Computed values

Q: What does LAK on r2SCAN geometries give for an O atom (bonded to 2 In, 1 Ga and 1 Zn; 3.33 Å from the defect) at interstitial H (charge -1; as a hydroxyl; nearest metals Zn at 2.3 Å, Ga at 2.4 Å, Zn at 2.6 Å, Ga at 2.7 Å and Zn at 2.7 Å) in InGaZnO₄ in the amorphous state (remark: such values missed their lab check; a learned potential made the glass; the structure isn't a minimum in HSE06; it may ionize in a larger cell; metals trap two of the electrons, and in HSE06 such forms are almost never as stable as charge +1; includes a lasting rearrangement of the glass; the sign means little, as η is near 1)?
A: The ¹⁷O quadrupolar coupling constant C_Q is -2.40 MHz.